DFT results

Cd3SnS4 (space group Cmmm), sulfur-site arsenic (As_S) (next to 4 Cd and 2 Sn), As doping level: 25% | DFT-PBEsol | cell length a: 7.764 Å | lattice constant b: 10.94 Å | length of lattice vector c: 3.884 Å | average nearest-neighbor distance at the 6-coordinate dopant site: 2.730 Å | relative change in volume per atom: 0.604 %
LuCu5 (space group F-43m), copper-site iron (Fe_Cu) (16-fold site), 1/20 substitution | DFT-PBEsol | mean density of states in a window of roughly ±0.4 eV centred on E_F: 0.669 states/eV per atom | spin polarization around the Fermi energy: -26.11 % | total spin moment m_s of the cell: 2.877 μB | highest spin magnetic moment among all atomic sites: 2.767 μB
TiRuO4 (space group I41md) | MACE-MPA-0 (machine-learned potential) | B_0: 219 GPa
CaMnSi (space group P4/nmm) | DFT-PBE | calculated bandgap energy: 0.00 eV